Simulation summary

According to r2SCAN meta-GGA, the (11-20) facet of wurtzite indium monoarsenide (space group #186) (t_film = 6.4 Å) has an average nearest-neighbour interatomic distance of 2.627 Å, a slab thickness between the outermost nuclei of 4.773 Å and a min. internuclear distance of 2.603 Å.
According to HSEsol, SiGe (space group Cm) has a calculated minimum direct energy gap of 1.577 eV.
At the HSE06 hybrid DFT level, a 2D slab of SbAsN2 (remark: doubtful: it includes the strain energy of another functional's geometry) shows an alloy formation energy referenced to the corresponding AsN and SbN sheets of -1.435 meV per atom.
According to DFT (PBEsol), Zn2InGa3Te8 (space group #5) has a formation energy of -0.32 eV atom⁻¹.